Simulation summary

With PBEsol on HSE06 geometries, we obtain for the (Ge_C–C_i) defect complex in C (space group No. 227) (charge -1, spin 1/2, about Cs symmetry, nucleus: C with 4 C at 1.38 to 1.55 Å, 1.38 Å from the atom with the most spin) a carbon-13 contact hyperfine coupling of -17.3 MHz, a ¹³C anisotropic hyperfine parameter b (A∥ = a + 2b) of -1.84 MHz and a N↑ − N↓ in the atom's Voronoi cell of 0.011 electrons.

With PBEsol on HSE06 geometries, we obtain for Au on Si's site in 4H-SiC (space group P63mc) (4H polytype, charge +1, spin 1, on the hexagonal site of Si, about Cs symmetry, nucleus: C with 4 Si at 1.88 to 1.89 Å, 6.38 Å from the atom with the most spin, mean of 3 alike) (remark: the ground state is unsure) a carbon-13 contact hyperfine coupling of 5.89 MHz, a ¹³C anisotropic hyperfine parameter b (A∥ = a + 2b) of 2.06 MHz and a N↑ − N↓ in the atom's Voronoi cell of 0.038 electrons.